DFT results

near-interface oxygen vacancy in a-HfO2/a-InGaZn4O7, with the Fermi level at the a-InGaZn4O7 VBM and O2 molecules as reference state, 0.6 Å into a-InGaZn4O7 from interface 1, bonds to 1 gallium, 1 hafnium and 1 zinc / HSE06 (remark: one site in one model; not checked against measurements) / defect formation energy in charge state 0 4.61 eV
Rh(CH3C(O)CHC(CH2)O)(C2H4)2 adsorbed on Rh(111) precovered with 15.9 Si per nm², surface cell area 1.57 nm² / r2SCAN+rVV10//rev-vdW-DF2 (remark: the same calculation in rev-vdW-DF2 missed its lab check on clean surfaces; the slab's lower magnetic state isn't used) / E_f (vs. Rh(s), CH4(g), H2O(g), H2(g)) 8.41 eV
RuH(PF3)3 adsorbed on Ru(0001) / r2SCAN+rVV10//rev-vdW-DF2 (remark: the same calculation in rev-vdW-DF2 missed its lab check; some starts fell apart, so it may be short-lived) / E_f (vs. Ru(s), HF(g), PH3(g), H2(g)) -9.20 eV
one added water molecule (whole or as two hydroxyls) in amorphous In-Ga oxide (In:Ga = 3:1), mean over sites beside voids, Fermi level at the conduction band minimum, against water vapour / HSE06 (relaxed in HSE06) (remark: a learned potential made the glass; not checked against measurements, and a related check on crystals missed; without dispersion) / formation energy (charge 0, as two hydroxyls) -0.83 eV / formation energy (charge 0, as a whole molecule) -0.19 eV
SiH2N(C(CH3)(NCH(CH3)2))(CH(CH3)2)(ads) on Si-term. NiSi2(111) / optB88-vdW//rev-vdW-DF2 (remark: the same calculation in rev-vdW-DF2 missed its lab check) / formation energy relative to CH4(g), NH3(g), SiH4(g) and H2(g) 4.81 eV
interstitial F in amorphous Ga-Zn oxide (Ga:Zn = 1:5), at a site where it rests at charge -1 as a fluoride ion, with F bonded to Zn at 2.00 Å, Zn at 2.14 Å, Zn at 2.37 Å, Fermi level at the conduction band minimum, against ½F2 / r²SCAN (remark: a learned potential made the glass; not checked against measurements; one site in one model) / formation energy in charge state -1 -3.15 eV
AlH2Cp adsorbed on Al-terminated Al3Ta(110) / rev-vdW-DF2 (remark: this method missed its lab check) / formation energy (against AlH2Cp(g)) -2.50 eV / reaction energy of formation from solid aluminum, gaseous CH4 and gaseous H2 4.08 eV
CH2CC on Ni-terminated delta-Ni2Si(100) (axes b < a < c) / rev-vdW-DF2 (remark: this method missed its lab check) / E_f (vs. CH4(g), H2(g)) 4.29 eV
AlH(CH3CH(CH3)O) on Al3Ti(110), Al termination / r2SCAN+rVV10//rev-vdW-DF2 (remark: the same calculation in rev-vdW-DF2 missed its lab check) / E_f (vs. Al(s), CH4(g), H2O(g), H2(g)) 0.15 eV
CCHCCHCO adsorbed on Co(0001) / RPBE//rev-vdW-DF2 (remark: the same calculation in rev-vdW-DF2 missed its lab check) / formation energy referenced to gas-phase CH4, H2O and H2 8.49 eV
Ti(CH3NCH2)(N(CH3)2)3 adsorbed on Si-terminated C49-TiSi2(021) (axes a < c < b) / optB88-vdW//rev-vdW-DF2 (remark: the same calculation in rev-vdW-DF2 missed its lab check) / E_f (vs. Ti(s), CH4(g), NH3(g), H2(g)) 3.45 eV
SiF2N(CH3)2 adsorbed on the (10-12) facet of TaSi2 with Si as the terminating layer / RPBE//rev-vdW-DF2 (remark: the same calculation in rev-vdW-DF2 missed its lab check) / formation energy, gas references CH4, NH3, SiH4, HF and H2 -0.92 eV
CCCC adsorbate on Ru/Si-terminated RuSi(110) in the CsCl structure / rev-vdW-DF2 (remark: this method missed its lab check; the surface itself rearranges) / E_f (vs. CH4(g), H2(g)) 8.32 eV
cyclo[C(CH2CH3)(SiCl)CHCHCHCH] adsorbed on Si-terminated IrSi(011) (axes b < a < c) / optB88-vdW//rev-vdW-DF2 (remark: the same calculation in rev-vdW-DF2 missed its lab check) / formation energy relative to CH4(g), SiH4(g), HCl(g) and H2(g) 3.89 eV
CH3C(O)CC(CH)O on the (110) surface of molybdenum / r2SCAN+rVV10//rev-vdW-DF2 (remark: the same calculation in rev-vdW-DF2 missed its lab check) / formation energy referenced to gas-phase CH4, H2O and H2 3.84 eV
near-interface oxygen vacancy in a-SiO2/a-InGaZnO4, z = 1.5 Å into a-SiO2 (z = 0 at interface 2), bonding neighbors: 2 Si, EF = 0 at the a-InGaZnO4 VBM, O2 molecules as chemical potential reference / HISS (remark: one site in one model; not converged with the cell's size; not checked against measurements) / defect formation energy in charge state +1 1.38 eV
isolated surface vacancy on fcc-Ir(100), unreconstructed / r²SCAN (remark: not checked against measurements) / bulk-referenced formation energy 0.67 eV
N on O's site in amorphous In-Ga oxide (In:Ga = 1:5), at an O site originally bonded to Ga at 1.85 Å, Ga at 1.90 Å, Ga at 1.91 Å, Fermi level at the conduction band minimum, against ½N2 and ½O2 / HSE06 (remark: a learned potential made the glass; not checked against measurements, and a related check on crystals missed; a single hole may be bound too weakly; one site in one model) / formation energy in charge state 0 4.42 eV
CH2CH on the Sc/Si-terminated ScSi(010) surface (c < a < b setting) / rev-vdW-DF2 (remark: this method missed its lab check) / E_f (vs. CH4(g), H2(g)) 1.93 eV
Pt(MeCp)(CH3)2 adsorbed on Pt(111) / rev-vdW-DF2 (remark: this method missed its lab check) / reaction energy of formation from solid platinum, gaseous CH4 and gaseous H2 6.05 eV
CH3CHC adsorbed at the Al-terminated γ-TiAl(110) surface / RPBE//rev-vdW-DF2 (remark: the same calculation in rev-vdW-DF2 missed its lab check) / E_f (vs. CH4(g), H2(g)) 3.51 eV
interstitial F in amorphous In-Ga-Zn-O with an In:Ga:Zn atomic ratio of 2:2:1, fluoride site at q = -1, F–In bond lengths 2.12, 2.18 and 2.60 Å, EF at the CBM, referenced to ½F2 / r²SCAN (remark: a learned potential made the glass; not checked against measurements; one site in one model) / formation energy in charge state -1 -3.10 eV
H_O (one H on an O site) in amorphous In-Ga-Zn oxide with In:Ga:Zn = 2:3:1, averaged across sites, EF at the CBM, relative to half the O2 and half the H2 energies / HSE06 (remark: a learned potential made the glass; not checked against measurements) / formation energy in charge state +1 3.28 eV
amorphous indium zinc oxide (In:Zn = 5:1 in atomic ratio) with interstitial fluorine, site-averaged, EF at the CBM, relative to ½F2 / HSE06 (relaxed in HSE06) (remark: a learned potential made the glass; not checked against measurements) / formation energy in charge state -1 -2.79 eV